{"compound": "Ca7 Mg24 O32 Sn1", "space_group": "Fmmm, orthorhombic", "method": "r²SCAN0", "formation energy from the elements [eV atom⁻¹]": -2.86}
{"compound": "K1 Pt1 Sb2(001)", "space_group": "Cmcm, orthorhombic", "method": "r²SCAN+rVV10", "workfunction [eV]": 3.77}
{"compound": "Mg1 Ni2 Sr1(001)", "space_group": "Pmma, orthorhombic", "system": "ISPIN = 1", "method": "r2SCAN", "specific surface energy [J/m2]": 0.51}
{"compound": "Cr2C", "space_group": "Pnnm", "method": "r2SCAN", "net magnetic moment μ [μB per atom]": 0.00}
{"compound": "As1 Br1 Sr2", "space_group": "R3̄m, rhombohedral", "method": "HSE06", "calculated smallest valence-to-conduction band separation at the same k-point [eV]": 2.08, "calculated SOC-corrected band gap [eV]": 1.99}
{"compound": "ZnInAsTe", "space_group": "R3m", "method": "r2SCAN", "formation energy from the elements [eV atom⁻¹]": -0.47}
{"compound": "In1 Ni2 Ti2(212)", "space_group": "P4₂/mnm, tetragonal", "system": "ISPIN = 1", "method": "r2SCAN", "workfunction [eV]": 4.19}
{"compound": "Al2 La1 Pt2(001)", "space_group": "I4/mmm, tetragonal", "system": "slab: large", "method": "the study of adsorption in BEEF-vdW (on RPBE's structures)", "BEEF-vdW ensemble standard deviation of the CO adsorption energy [eV]": 0.14}